DFT results

formula, case, functional, remark, ΔBE(Fe 2p3/2) vs. gas-phase Fe(CO)5 (reference Fe bonded to 5 C) [eV]
"SiO2(101) (α-cristobalite, single SiOH: 4.9 nm⁻²)", "Fe atom (in C4FeO4; bonded to 4 C, and to O of the surface) of the adsorbed product of the step Fe(CO)5 → Fe(CO)4* + CO, adsorption density 0.61 nm⁻²", HSE06 ΔSCF on r2SCAN+rVV10 geometries, "not checked against measurements; the product may have lower forms; less sure, as electrons probably drifted into a level that the hole pulls down; less sure for a transition metal in a compound", -1.51